Simulation summary

We ran DD-r2SCAN on a Nb$_{Si}$ center in 4H-SiC in P6$_3$mc (minimum-energy configuration at every charge state) (remark: not checked against measurements) and found that its lowest principal value of the elastic dipole (positive if it expands the crystal) (charge 0) is 7.3 eV, its middle principal value of the elastic dipole (positive if it expands the crystal) (charge 0) is 13.6 eV and its highest principal value of the elastic dipole (positive if it expands the crystal) (charge 0) is 17.2 eV.
When the (H$_{i}$ + Nb$_{Hf}$) complex in monoclinic HfO$_2$ in P2$_1$/c (minimum-energy configuration at every charge state) is calculated with DD-r2SCAN (remark: the supercell may bias an open shell's anisotropy; not checked against measurements), the lowest principal value of the elastic dipole (positive if it expands the crystal) (charge -1, Fermi level at the valence band top) is -2.3 eV, the middle principal value of the elastic dipole (positive if it expands the crystal) (charge -1, Fermi level at the valence band top) is 3.0 eV and the highest principal value of the elastic dipole (positive if it expands the crystal) (charge -1, Fermi level at the valence band top) is 7.2 eV.
We ran DD-r2SCAN on the (Sn$_{Si}$ + S$_{Si}$) complex in c-Si (minimum-energy configuration at every charge state) and found that its lowest principal value of the elastic dipole (positive if it expands the crystal) (charge 0) is 3.4 eV, its middle principal value of the elastic dipole (positive if it expands the crystal) (charge 0) is 7.3 eV and its highest principal value of the elastic dipole (positive if it expands the crystal) (charge 0) is 7.3 eV.
We ran r2SCAN meta-GGA on the (H$_{i}$ + Ga$_{Si}$) complex in low quartz (SiO$_2$) (minimum-energy configuration at every charge state) (remark: not checked against measurements) and found that its lowest principal value of the elastic dipole (positive if it expands the crystal) (charge 0) is 0.9 eV, its middle principal value of the elastic dipole (positive if it expands the crystal) (charge 0) is 1.5 eV and its highest principal value of the elastic dipole (positive if it expands the crystal) (charge 0) is 4.9 eV.
When the (V$_{N}$ + Fe$_{Ga}$) complex in wurtzite GaN (minimum-energy configuration at every charge state) is calculated with DD-r2SCAN (remark: not checked against measurements), the lowest principal value of the elastic dipole (positive if it expands the crystal) (charge +1, Fermi level at the valence band top) is -3.1 eV, the middle principal value of the elastic dipole (positive if it expands the crystal) (charge +1, Fermi level at the valence band top) is 0.1 eV and the highest principal value of the elastic dipole (positive if it expands the crystal) (charge +1, Fermi level at the valence band top) is 0.9 eV.
We ran HSEsol on Mg on Al's site next to Mg on Al's site in theta-Al2O3 in C2/m (in its lowest form at each charge) (remark: the pair may not be bound; the supercell may bias an open shell's anisotropy; not checked against measurements) and found that its lowest principal value of the elastic dipole (positive if it expands the crystal) (charge -1, Fermi level at the valence band top) is 12.0 eV, its middle principal value of the elastic dipole (positive if it expands the crystal) (charge -1, Fermi level at the valence band top) is 13.4 eV and its highest principal value of the elastic dipole (positive if it expands the crystal) (charge -1, Fermi level at the valence band top) is 18.7 eV.
We ran DD-r2SCAN on Be on Ga's site next to C on O's site in beta-Ga2O3 in C2/m (in its lowest form at each charge) (remark: the pair may not be bound; not checked against measurements) and found that its lowest principal value of the elastic dipole (positive if it expands the crystal) (charge -1, Fermi level at the valence band top) is -14.6 eV, its middle principal value of the elastic dipole (positive if it expands the crystal) (charge -1, Fermi level at the valence band top) is 3.3 eV and its highest principal value of the elastic dipole (positive if it expands the crystal) (charge -1, Fermi level at the valence band top) is 4.9 eV.
We ran DD-r2SCAN on Li on Al's site next to Mg on Al's site in wurtzite AlN in P63mc (in its lowest form at each charge) (remark: the pair may not be bound; not checked against measurements) and found that its lowest principal value of the elastic dipole (positive if it expands the crystal) (charge -2, Fermi level at the valence band top) is -5.4 eV, its middle principal value of the elastic dipole (positive if it expands the crystal) (charge -2, Fermi level at the valence band top) is 22.6 eV and its highest principal value of the elastic dipole (positive if it expands the crystal) (charge -2, Fermi level at the valence band top) is 22.8 eV.
When the (N$_{O}$ + N$_{O}$) complex in monoclinic ZrO$_2$ in P2$_1$/c (minimum-energy configuration at every charge state) is calculated with HSE06 hybrid DFT (remark: the supercell may bias an open shell's anisotropy; not checked against measurements), the lowest principal value of the elastic dipole (positive if it expands the crystal) (charge +3, Fermi level at the valence band top) is 1.7 eV, the middle principal value of the elastic dipole (positive if it expands the crystal) (charge +3, Fermi level at the valence band top) is 8.3 eV and the highest principal value of the elastic dipole (positive if it expands the crystal) (charge +3, Fermi level at the valence band top) is 11.9 eV.
When a Pd$_{Zn}$ center in wurtzite ZnO (minimum-energy configuration at every charge state) is calculated with HSE06 hybrid DFT (remark: not checked against measurements), the lowest principal value of the elastic dipole (positive if it expands the crystal) (charge -1, Fermi level at the valence band top) is 3.7 eV, the middle principal value of the elastic dipole (positive if it expands the crystal) (charge -1, Fermi level at the valence band top) is 4.7 eV and the highest principal value of the elastic dipole (positive if it expands the crystal) (charge -1, Fermi level at the valence band top) is 8.0 eV.
When the (H$_{i}$ + Si$_{Ga}$) complex in zinc blende GaAs (minimum-energy configuration at every charge state) is calculated with DD-r2SCAN (remark: the pair may not be bound), the lowest principal value of the elastic dipole (positive if it expands the crystal) (charge +2, Fermi level at the valence band top) is 4.2 eV, the middle principal value of the elastic dipole (positive if it expands the crystal) (charge +2, Fermi level at the valence band top) is 4.4 eV and the highest principal value of the elastic dipole (positive if it expands the crystal) (charge +2, Fermi level at the valence band top) is 8.6 eV.